Simulation summary

short-circuited Ru(0001)/Pca2_1-ZrO2(111)/Ru(0001) heterostructure, 6 cation planes thick, hcp Ru strained to fit the film, abrupt single-domain model, polarization counted from cubic fluorite, with 1/2 O removed and 1/2 F added for each outermost cation at its top interface, polarized toward the top interface; PBEsol on r²SCAN+rVV10 geometries (remark: not checked against measurements); shift of the top interface's electron barrier from the stoichiometric interface's -0.11 eV
vapor-phase oxidative addition (OA) step IrH(PF3)3 + NH3 → IrH2(NH2)(PF3)3; PW6B95-D3(BJ)//ωB97X-D3(BJ) (remark: the same calculation in ωB97M-V missed its lab check on activation energies; the saddle lies below the product; strong spin-orbit coupling is left out); activation enthalpy at 298 K (from separated reactants, singlet path) 96.7 kJ/mol